Calculated properties

- IrTi2 (100) surface (space group I4/mmm), d_slab = 7.6 Å: DFT (LDA) (remark: doubtful: it includes the strain energy of another functional's geometry) surface energy 3.30 J/m^2
- AlNi4Hf2Mg (10-10) surface (space group P-3m1), d_slab = 10.7 Å: DFT-r2SCAN surface energy 2.46 J/m^2
- Sn2Cu3Ni6Sb (10-10) surface (space group P-3m1), d_slab = 10.8 Å: PET-OMat-S (machine-learned potential) surface energy 1.34 J/m^2
- GaCs3F6 (11-20) surface (space group R-3), d_slab = 10.1 Å: DFT-HSE06 (remark: doubtful: the cells may differ in a second way, such as a distortion that only some of them made, so their differences needn't come from the stated change) surface energy 0.26 J/m^2
- LaAuSi (space group P-6m2), (11-20) surface, 8.6 Å film: PET-OMat-S (machine-learned potential) surface energy 1.13 J/m^2
- Bi4Y5Se (100) surface (space group I4/m), d_slab = 19.4 Å: r2SCAN+D3(BJ)-ATM+SOC (remark: doubtful: it includes the strain energy of another functional's geometry) surface energy 0.89 J/m^2
- V2AlN (space group R-3m), (11-20) surface, 5.7 Å film: DFT-r2SCAN surface energy 2.30 J/m^2
- Sr2CdSb2 (space group Cmc21), (110) surface, 9.1 Å film: DFT-r2SCAN surface energy 0.77 J/m^2